Computed values

Q: What does HSE06 give for RbKAuSb (Amm2)?
A: The calculated largest gap near E_F is 1.510 eV and the calculated highest occupied to lowest unoccupied eigenvalue gap is 1.510 eV.

Task: estimate the r²SCAN+D3(BJ) result for Cs3PoSe (P-6).
Answer: calculated largest gap near E_F 1.362 eV and calculated highest occupied to lowest unoccupied eigenvalue gap 1.362 eV